First-principles data

When rhombohedral Nb4 Ni6 Ta3 (R-3m, no. 166) is calculated with r2SCAN (remark: metallic, and in good metals electrons carry most of the heat), the K/μ is 2.22, the longitudinal elastic wave velocity (vl) is 5.58 km/s, the speed of sound (transverse waves) is 2.96 km/s, the Debye-averaged speed of sound is 3.31 km/s, the Debye temp. is 406 K and the minimum lattice thermal conductivity κ_min is 1.1 W/m·K.
We ran r2SCAN on monoclinic Cr1 Li2 S6 Zr2 (C2/m, no. 12) and found that its number of 3d electrons per chromium atom in filled states is 4.7, its mean energy of the filled chromium 3d states measured from the Fermi level is -3.56 eV, its number of 4d electrons per zirconium atom in filled states is 2.7, its number of 3p electrons per sulfur atom in filled states is 4.8 and its mean energy of the filled sulfur 3p states measured from the Fermi level is -4.27 eV.
We ran r2SCAN+U on cubic O6 Pt1 Pu1 Ra2 (Fm-3m, no. 225) and found that its EFG tensor eigenvalue Vzz for Ra is 0.37 ×10²¹ V/m², its η of the EFG at Ra is 0.00, its EFG tensor eigenvalue Vzz for O is 11.2 ×10²¹ V/m², its η of the EFG at O is 0.11, its magnitude of e²qQ/h at the O site is 6.96 MHz and its highest nuclear quadrupole resonance frequency of oxygen is 2.08 MHz.
When orthorhombic Ir3 Rh3 Zr2 (Pmmm, no. 47) is calculated with r2SCAN, the ħω_p (intraband, unscreened) is 5.90 eV, the minimum principal-axis bare plasma energy ħω_p,min is 5.76 eV, the lowest plasmon frequency is 12.94 eV, the plasmonic quality factor −ε1/ε2 at 633 nm is 0.09, the fraction of incident sunlight absorbed by an opaque specimen is 37 % and the visible transmittance T_vis at a film thickness of 10 nm is 23 %.